Computed values

## LaAu3Ga7 (space group R-3c), Mössbauer signal from 197Au nuclei
r2SCAN results
ΔE_Q(Au): -0.95 mm/s
V_zz(Au): -8.84 ×10²¹ V/m²
quadrupole asymmetry parameter for gold: 0.24

## MnPd4Au4 (space group I4/mmm), 197Au Mössbauer spectrum
r2SCAN results
ΔE_Q(Au): -0.79 mm/s
V_zz(Au): -7.29 ×10²¹ V/m²
quadrupole asymmetry parameter for gold: 0.34

## La6Ir2AsSe3 (space group C2/m), 193Ir Mössbauer spectrum
r2SCAN+rVV10 results
ΔE_Q(Ir): 2.28 mm/s
V_zz(Ir): 13.2 ×10²¹ V/m²
quadrupole asymmetry parameter for iridium: 0.86

## Y6AuTe3S2 (space group C2/m), Mössbauer signal from 197Au nuclei
r2SCAN+rVV10 results
ΔE_Q(Au): -0.42 mm/s

## La2Sn (space group I4/mmm), Mössbauer signal from 119Sn nuclei
r2SCAN results
ΔE_Q(Sn): -0.04 mm/s
V_zz(Sn): 0.54 ×10²¹ V/m²
quadrupole asymmetry parameter for tin: 0.03

## SrNiIrP2 (space group I-4m2), Mössbauer signal from 193Ir nuclei
r2SCAN results
ΔE_Q(Ir): 0.32 mm/s
V_zz(Ir): 2.09 ×10²¹ V/m²
quadrupole asymmetry parameter for iridium: 0.00

## Ni7Au2 (space group P-31m), Mössbauer signal from 197Au nuclei
r2SCAN results
ΔE_Q(Au): 0.86 mm/s
V_zz(Au): 8.12 ×10²¹ V/m²
quadrupole asymmetry parameter for gold: 0.00

## CeSnOS2 (space group P4/nmm), Mössbauer signal from 119Sn nuclei
r2SCAN results
ΔE_Q(Sn): 0.54 mm/s
V_zz(Sn): -6.54 ×10²¹ V/m²
quadrupole asymmetry parameter for tin: 0.00

## Ca2Au6In (space group P-3m1), Mössbauer signal from 197Au nuclei
r2SCAN results
ΔE_Q(Au): -0.95 mm/s
V_zz(Au): -8.96 ×10²¹ V/m²
quadrupole asymmetry parameter for gold: 0.06

## Co2Ni5Ir (space group Immm), Mössbauer signal from 193Ir nuclei
r2SCAN results
ΔE_Q(Ir): 1.84 mm/s
V_zz(Ir): 10.4 ×10²¹ V/m²
quadrupole asymmetry parameter for iridium: 0.99

## Sc2ZrIr2 (space group P-3m1), Mössbauer signal from 193Ir nuclei
r2SCAN results
ΔE_Q(Ir): -1.33 mm/s
V_zz(Ir): -8.63 ×10²¹ V/m²
quadrupole asymmetry parameter for iridium: 0.00

## Mg8IrAu2 (space group C2/m), Mössbauer signal from 197Au nuclei
r2SCAN results
ΔE_Q(Au): 1.42 mm/s
V_zz(Au): 12.7 ×10²¹ V/m²
quadrupole asymmetry parameter for gold: 0.55